Ta4IrZn3 intermetallic (Pmmm) / HISS / bulk elastic modulus: 200 GPa
Co4AuGa5 intermetallic (P4/mmm) / r²SCAN / volume per atom: 13 A^3/atom
Cd2Hg2STe3 (P3m1) / r²SCAN / unit cell dimension a: 4.532 angstrom / lattice constant c: 14.81 angstrom / mass density: 6.560 g/cm³ / average nearest-neighbor distance ⟨dNN⟩: 2.732 angstrom
AsAu3Ba6Sb2 (C2/m), C2/m order / HISS (remark: doubtful: it includes the strain energy of another functional's geometry) / energy relative to the Immm ordering: 0.216 meV atom⁻¹
strontium palladium lithium arsenide Sr2PdLiAs2 (P-6m2) / r²SCAN / near-Fermi-level density of states (DOS, window half-width ≈ 0.2 eV): 0.461 states/eV per atom
LaLiCu2Ni2 intermetallic (P-3m1) / r²SCAN / near-Fermi-level density of states (DOS, window half-width ≈ 0.2 eV): 0.539 states/eV per atom
C7Ge4Sn (P3m1) / PET-MAD-S 1.6 (machine-learned potential) (remark: without LO-TO splitting) / highest-frequency Γ mode without LO–TO splitting: 1070 1/cm
magnesium zirconium tantalum nitride Mg2ZrTaN4 (Imma), Imma order with 62% unlike pairs / PET-OMat-S (machine-learned potential) / formation energy from the elements: -1.3 eV atom⁻¹
UAu2Ge2 (I4/mmm) / LDA (remark: not the ground state) / near-Fermi-level density of states (DOS, window half-width ≈ 0.2 eV): 1.909 states/eV per atom / electron spin polarization in an energy window around EF: 81.59 % / largest local magnetic moment (spin contribution): 2.326 μ_B
magnesium palladium platinum germanide MgPdPtGe2 (I-4m2) / r2SCAN+SOC / near-Fermi-level density of states (DOS, window half-width ≈ 0.2 eV): 0.395 states/eV per atom
WMoCo8Al2 intermetallic (P3m1) / HSE06 (remark: doubtful: it includes the strain energy of another functional's geometry) / formation energy from the elements: 0.1 eV atom⁻¹
V6GaPt intermetallic (Pm-3) / r²SCAN / calculated band gap Eg: 0.0 eV